crystal	space group	method	remark	energy of mixing from MnIn and CuIn in the P4/mmm structure [meV/atom]
Cu3In4Mn	I4/mmm	PBEsol	doubtful: the cell and its end members may not have kept one structure	-33.70